HfZr2C3 [I4/mmm], (001) surface, 13.9 Å film by SevenNet-l3i5 (machine-learned potential) => E_surf 1.87 J m⁻²